Crystal & Space group & Theory & Result \\
\hline
triclinic C8H7N3O3S & P-1, #2 & r2SCAN+rVV10 shifted to the HSE06 gap & refractive index n (λ → ∞) 1.79; electronic part of the relative permittivity (εel) 3.19; real refractive index (589 nm) 1.83; double refraction at long wavelengths 0.322; birefringence Δn at 589 nm 0.362; νd 23 \\
trigonal IrRu2Sc3 & P-3m1, #164 & r2SCAN meta-GGA & ε″ (interband, 3 eV) 12; ε″ (interband, 5 eV) 14 \\
monoclinic BiY3Se6 & P21/m, #11 & r2SCAN+rVV10 & electron band mass 1.10 m_e \\
tetragonal Au2Sr5O8 & I4/mmm, #139 & r2SCAN meta-GGA & dE_g/dP 6.9 meV/GPa; calculated slope of Eg versus the natural logarithm of volume -0.70 eV; calculated logarithmic volume derivative of the minimum direct bandgap -0.70 eV; incompressibility K 101 GPa \\
tetragonal InTlNa2Se4 & I-4, #82 & r2SCAN+rVV10 & energy separation between the two highest valence bands 0.36 eV \\
tetragonal Bi3Ni4Y4Sb5 & P-4m2, #115 & r2SCAN meta-GGA & abs. cross section per particle volume (small sphere in water, 400–700 nm) 19 μm²/μm³; abs. cross section per particle volume (small sphere in water, 700–1350 nm) 6.1 μm²/μm³ \\
monoclinic Ag2Cu4Y3 & C2/m, #12 & r2SCAN meta-GGA & hyperbolic bandwidth 0.00 eV; mean interband ε″ (800–2500 nm) 45 \\
tetragonal NiCeB4 & I4/mmm, #139 & r2SCAN meta-GGA & number of 5d electrons per cerium atom in filled states 2.2; occupied Ce 5d band centre relative to EF -3.74 eV; number of 4f electrons per cerium atom in filled states 1.0; occupied Ce 4f band centre relative to EF -1.04 eV; number of 3d electrons per nickel atom in filled states 8.6; occupied Ni 3d band centre relative to EF -2.58 eV \\
monoclinic Zn3IrY3 & C2/m, #12 & r2SCAN meta-GGA & NN Ir–Zn separation 2.54 Å; dNN(Zn–Zn) 2.64 Å; NN Y–Ir separation 2.85 Å; NN Y–Zn separation 3.00 Å \\
triclinic PdCoAg2F6 & P-1, #2 & r2SCAN+U & Bader partial charge averaged over Ag sites 0.77 e; Bader partial charge averaged over Co sites 1.56 e; Bader partial charge averaged over Pd sites 1.11 e; Bader partial charge averaged over F sites -0.70 e \\
tetragonal Zr4Mg & I4/m, #87 & r2SCAN meta-GGA & plasma frequency 2.92 eV; square root of the mean-square Fermi velocity 2.78 ×10⁵ m/s; ρ·λ 17.4 ×10⁻¹⁶ Ω m²; ħω_p,min 2.83 eV; ħω_p (max) 3.08 eV; resistivity scaling figure of merit ρλ for the best axis 15.3 ×10⁻¹⁶ Ω m² \\
triclinic NpBi2AgO8 & P-1, #2 & r2SCAN meta-GGA & average atomic basin volume of silver from Bader analysis 16.8 Å³; average atomic basin volume of bismuth from Bader analysis 18.3 Å³; average atomic basin volume of neptunium from Bader analysis 13.6 Å³; average atomic basin volume of oxygen from Bader analysis 14.0 Å³ \\
monoclinic NiY3Si3 & C2/m, #12 & r2SCAN meta-GGA & density of states at the Fermi level 0.58 per eV per atom \\
SmPdCd & P-62m & r2SCAN meta-GGA & Fermi-level DOS projected onto Sm 5d orbitals (per eV per Sm atom) 1.16; Fermi-level DOS projected onto Pd 4d orbitals (per eV per Pd atom) 0.15; Fermi-level DOS projected onto Cd 4d orbitals (per eV per Cd atom) 0.009 \\
tetragonal MnCrLaC2 & I-4m2, #119 & r2SCAN meta-GGA & Vzz at the C nucleus -0.79 ×10²¹ V/m²; ηQ(C) 0.83 \\
Ba2PtHfO6 & Fm-3m & r2SCAN meta-GGA & Bader partial charge averaged over Ba sites 1.58 e; Bader partial charge averaged over Pt sites 1.65 e; Bader partial charge averaged over Hf sites 2.64 e; Bader partial charge averaged over O sites -1.24 e \\